Computed values

According to transition-state theory on ωB97M-V//r2SCAN+rVV10, the reaction O-BCl2* + H2O → O-BCl(OH)* + HCl (co-reactant's ligand exchange; following O-H* + BCl3 → O-BCl2* + HCl; the grafted B is bonded to one O of the surface) on silanol-terminated SiO₂(101) in the α-cristobalite structure, α_OH = 4.9 OH/nm² (single silanols only) (1.63 nm² cell) (remark: r2SCAN+rVV10 missed its lab check on barriers) has a log10 of the reaction rate per free site in s⁻¹ from the gas at 1 Torr and 200 °C of 4.3, a log10 of the reaction rate per free site in s⁻¹ from the gas at 1 Torr and 300 °C of 3.6, a log10 of the reaction rate per free site in s⁻¹ from the gas at 1 Torr and 400 °C of 3.1, a log₁₀ of the first-order rate constant for reaction from the adsorbed state, in s⁻¹, at 100 °C of 6.0, a log₁₀ of the first-order rate constant for reaction from the adsorbed state, in s⁻¹, at 200 °C of 7.3 and a log₁₀ of the first-order rate constant for reaction from the adsorbed state, in s⁻¹, at 300 °C of 8.2.
At the transition-state theory on HSE06-D3(BJ)//r2SCAN+rVV10 with a ωB97M-V cluster correction level, the reaction Si3H8(g) → Si2H5* + SiH3* (dissociative adsorption) at the two atoms of one dimer (bare Si and bare Si) on silicon (001)-2x1 passivated with chlorine except at the sites involved (2.36 nm² cell) (remark: r2SCAN+rVV10 missed its lab check on barriers) shows a log10 of the reaction rate per free site (s⁻¹) from the gas phase at 1 Torr and 400 °C of 2.5, a log10 of the reaction rate per free site (s⁻¹) from the gas phase at 1 Torr and 600 °C of 1.9, a log10 of the reaction rate per free site (s⁻¹) from the gas phase at 1 Torr and 800 °C of 1.5, a log10 of the reaction rate per free site (s⁻¹) from the gas phase at 1 Torr and 1000 °C of 1.3, a log10 of the first-order rate constant in s⁻¹ for barrier crossing from the adsorbed state at 400 °C of 8.7 and a log10 of the first-order rate constant in s⁻¹ for barrier crossing from the adsorbed state at 600 °C of 9.4.